Calculated properties

Compound  Space group  Method  Remark  Elastic constant C11 [GPa]  Elastic constant C12 [GPa]  Elastic constant C13 [GPa]  Elastic constant C33 [GPa]  Elastic constant C44 [GPa]
rhombohedral PbCdSe2  R3m, rhombohedral  SevenNet-l3i5 (machine-learned potential)  -  43.16  26.50  28.85  62.18  -0.36
tetragonal MgCrO4  I41/amd, tetragonal  GGA-PBEsol  doubtful: the cell is unstable against strain in DFT  178.0  72.68  76.14  168.7  -70.02